Simulation summary

Si3N4(0001) (β phase, NH2: 6.0 nm⁻², NH: 6.0 nm⁻²), O atom (in a molecule with no bond to the surface; bonded to C and Hf; O-C 1.42 Å, O-Hf 1.91 Å) of intact adsorbed Hf(OtBu)4, coverage 0.67 × 10¹⁴ cm⁻²
functional: r²SCAN+rVV10
vertical offset Δz from the highest non-H atom of the pre-adsorption surface: 5.7 Å

clean Si(100)-p(2×2) with buckled dimers, C atom (bonded to N and 3 C; C-N 1.48 Å, C-C 1.52 to 1.53 Å) of intact adsorbed SiH2(NHtBu)2, coverage 0.42 × 10¹⁴ cm⁻²
functional: r²SCAN+rVV10
remark: at best metastable, as a reacted form is lower
vertical offset Δz from the highest non-H atom of the pre-adsorption surface: 2.9 Å